DFT results

[optB88-vdW//r2SCAN+rVV10] bare (0001) face of ruthenium, tricarbonyl(trimethylenemethane)ruthenium adsorbed on a full inhibitor layer of ethanethiol (bound by EtSH → C2H5S* + ½ H2; 6.3 per nm²), 1.57 nm² cell (remark: not checked against measurements): E_ads of the molecule (negative = bound) = -0.45 eV